We ran LDA on rescaled PBEsol geometries on the B step (close-packed, with a triangular microfacet) on the (111) surface of Al (Fm-3m) (unreconstructed, one layer high) (remark: not checked against measurements; not resolved from the numerical error) and found that its step-step repulsion coefficient A (in an energy per length of A/w² for terraces of width w) is -200 meV Å. When the B step edge (close-packed, triangular microfacet) on the (111) face of Cu (Fm-3m) (unreconstructed, one layer high) is calculated with LDA on rescaled PBEsol geometries (remark: not checked against measurements; fitted to a few narrow terraces), the step-step repulsion coefficient A (in an energy per length of A/w² for terraces of width w) is 221 meV Å.